Simulation summary

r²SCAN+rVV10 predicts that the band of the bend of OH bonded to two Hf (the higher in wavenumber of 2 such; one mode per cell) at the reacting site after the step O-H* + O-HfCl3* → (O)2HfCl2* + HCl (earlier: HfCl4 binds at O-H and loses Cl as HCl) on hydroxylated m-HfO2(-111) with 2.3 terminal and 2.3 bridging OH groups per nm² (1.3 nm² surface cell) (remark: such values missed their lab check in r2SCAN+rVV10; the product may have lower forms) has a harmonic vibrational frequency of 1074 cm⁻¹ and an ω_harm (D in place of H) of 779 cm⁻¹.